DFT results

1. ZrRuIn [Cmcm], (110) surface, 8.1 Å film: r2SCAN mean nearest-neighbour (NN) spacing 2.615 Å, height difference between the highest and lowest nuclei in the film 6.850 Å, shortest interatomic distance d_min 2.502 Å
2. Pt2Se4Te2V [C2/m], Te-site I (I_Te), 1 in 6: vdW-DF2 DOS near EF (about ±0.4 eV) 0.509 states/eV per atom, spin polarization near the Fermi level 51.47 %, net spin magnetisation per cell 5.179 Bohr magnetons, maximum local spin moment 1.698 Bohr magnetons
3. Ti4Mo2Si5 [C2/c], Sb substituting for Si (next to 4 Mo, 3 Si and 3 Ti), 1 in 20: vdW-DF-C09 (remark: doubtful: it includes the strain energy of another functional's geometry) energy of substitution 1.99 eV
4. Ba2O5Y2 [C2/m], (010) surface plane, 6.4 Å film: r2SCAN E_vac − E_VBM 3.48 eV